Calculated properties

Q: What does ωB97X-D3(BJ) give for gaseous Mg(OH)(hfac) (name: (hexafluoroacetylacetonato)(hydroxo)magnesium)?
A: The shortest Mg–O bond length (central atom to ligand) is 1.759 Å, the longest Mg–O distance from the central atom to a ligand is 1.958 Å, the smallest O–Mg–O bond angle is 90 degrees and the maximum O-Mg-O angle is 135 degrees.

Task: estimate the ωB97X-D3(BJ) result for gaseous Mg(OH)(acac)⁻ (doublet, anion of: (acetylacetonato)(hydroxo)magnesium).
Answer: shortest Mg–O bond length (central atom to ligand) 1.865 Å, longest Mg–O distance from the central atom to a ligand 1.902 Å, smallest O–Mg–O bond angle 103 degrees and maximum O-Mg-O angle 129 degrees